DFT results

With HSE06, we obtain for Sb<sub>Bi</sub> in La<sub>4</sub>GeBiTe<sub>2</sub> (space group #10) (site fraction 1/4) a DOS within ~0.4 eV of E<sub>F</sub> of 0.277 states/eV per atom.

Calculations on neutral V<sub>C</sub> (site 1 of 3) in Nb<sub>5</sub>WC<sub>3</sub>N<sub>3</sub> (space group #156) (48-atom supercell) with r²SCAN yield a DOS within ~0.4 eV of E<sub>F</sub> of 0.329 states/eV per atom.

With PBEsol, we obtain for Si substituting for Ga (next to 1 Fe and 10 Ga) in MnFeGa12 (space group Amm2) (1 in 24) (remark: doubtful: the cells may differ in a second way, such as a distortion that only some of them made, so their differences needn't come from the stated change) a DOS within ~0.4 eV of E<sub>F</sub> of 0.373 states/eV per atom.

Calculations on Ir<sub>3</sub>Rh<sub>3</sub>Pt (space group #148) with HSE06 yield a DOS within ~0.4 eV of E<sub>F</sub> of 0.830 states/eV per atom.

With PBEsol, we obtain for Mg<sub>2</sub>Hf<sub>2</sub>Zn<sub>3</sub>Cd (space group #69) a DOS within ~0.4 eV of E<sub>F</sub> of 0.398 states/eV per atom and a mixing enthalpy with respect to P4/mmm MgHfZn<sub>2</sub> and P4/mmm MgHfCd<sub>2</sub> of 24.07 meV per atom.

Calculations on VMoP<sub>2</sub> (space group #164) with PBEsol yield a DOS within ~0.4 eV of E<sub>F</sub> of 0.443 states/eV per atom.

Calculations on GaAl6P3As4 (space group P-1) with OFR2 yield a DOS within ~0.4 eV of E<sub>F</sub> of 0.363 states/eV per atom.

With PBEsol, we obtain for Y substituting for Ba in cubic perovskite BaNbO3 (space group Pm-3m) (1 in 8) (remark: doubtful) a DOS within ~0.4 eV of E<sub>F</sub> of 0.294 states/eV per atom.

Calculations on a neutral Ge-on-Ni antisite in BaNiRuGe2 (space group I-4m2) (25-atom cell) with r²SCAN yield a DOS within ~0.4 eV of E<sub>F</sub> of 0.505 states/eV per atom.

Calculations on Mo<sub>4</sub>P<sub>3</sub>As<sub>5</sub> (space group #8) with r²SCAN+rVV10 yield a DOS within ~0.4 eV of E<sub>F</sub> of 0.310 states/eV per atom.

With r²SCAN+rVV10, we obtain for CaNi<sub>3</sub>Al<sub>2</sub> (space group #191) a DOS within ~0.4 eV of E<sub>F</sub> of 0.418 states/eV per atom.

Calculations on Y4BiTe3 (space group I4/mmm) with HSE06 yield a DOS within ~0.4 eV of E<sub>F</sub> of 0.459 states/eV per atom.

With optB88-vdW, we obtain for neutral V<sub>In</sub> (next to 6 In, 1 Ni and 7 Rh) in Rh<sub>5</sub>NiIn<sub>6</sub> (space group #10) (24-atom supercell) a DOS within ~0.4 eV of E<sub>F</sub> of 0.416 states/eV per atom.

Calculations on neutral V<sub>N</sub> (site 2 of 4) in ZrTi<sub>4</sub>NbN<sub>6</sub> (space group #10) (24-atom supercell) with r²SCAN yield a DOS within ~0.4 eV of E<sub>F</sub> of 0.442 states/eV per atom.

With r²SCAN, we obtain for Zr<sub>3</sub>N<sub>2</sub> (space group #71) a DOS within ~0.4 eV of E<sub>F</sub> of 0.412 states/eV per atom, a Voigt–Reuss–Hill shear modulus of 112.8 GPa, a VRH-averaged elastic modulus E of 283.0 GPa, a Poisson's ratio ν<sub>H</sub> in the Hill approximation of 0.255, a speed of sound (longitudinal, polycrystalline) of 7.082 km s⁻¹ and a speed of sound (shear waves, polycrystal) of 4.061 km s⁻¹.

Calculations on Fe<sub>5</sub>AgGe<sub>2</sub> (space group #160) (close dopant pair) with HSE06 yield a DOS within ~0.4 eV of E<sub>F</sub> of 0.297 states/eV per atom, a spin polarisation near the Fermi level of -33.47 %, a net spin magnetisation per cell of 28.93 μB and a highest spin magnetic moment among all atomic sites of 3.070 μB.

With r²SCAN, we obtain for In<sub>Si</sub> in Ti<sub>5</sub>Ge<sub>2</sub>Si (space group #69) (site fraction 1/4) a DOS within ~0.4 eV of E<sub>F</sub> of 1.020 states/eV per atom.

With GAM, we obtain for neutral Pd<sub>Sr</sub> (16-fold site) in Sr<sub>3</sub>Pd<sub>8</sub>Au (space group #12) (36-atom supercell) a DOS within ~0.4 eV of E<sub>F</sub> of 0.755 states/eV per atom.

Calculations on LaFe (space group R-3m) with PBEsol yield a DOS within ~0.4 eV of E<sub>F</sub> of 1.214 states/eV per atom, a spin polarisation near the Fermi level of -5.57 % and a highest spin magnetic moment among all atomic sites of 1.166 μB.

Calculations on Bi substituting for Se (site 7 of 10) in ZrSnPt3Se10 (space group P3m1) (1 in 30) with r²SCAN+D3(BJ) yield a DOS within ~0.4 eV of E<sub>F</sub> of 0.182 states/eV per atom.

Calculations on MnAl (space group P4/mmm) with LDA yield a DOS within ~0.4 eV of E<sub>F</sub> of 0.730 states/eV per atom, a spin polarisation near the Fermi level of -34.18 % and a highest spin magnetic moment among all atomic sites of 2.006 μB. In the lab, MnAl (τ, P4/mmm) shows an ordered moment of 1.94 μB (for Mn).

With optPBE-vdW, we obtain for neutral Se<sub>i</sub> in CuGeAsSe (space group #160) (28-atom supercell) a DOS within ~0.4 eV of E<sub>F</sub> of 0.313 states/eV per atom.

Calculations on TaMoS2Se2 (space group P3m1) with r²SCAN+rVV10 yield a DOS within ~0.4 eV of E<sub>F</sub> of 0.339 states/eV per atom.

With HSE06, we obtain for Cd substituting for Ga (site 1 of 2) in GaAl2N2As (space group P1) (1 in 8) (remark: doubtful: the cell isn't fully relaxed) a DOS within ~0.4 eV of E<sub>F</sub> of 0.043 states/eV per atom.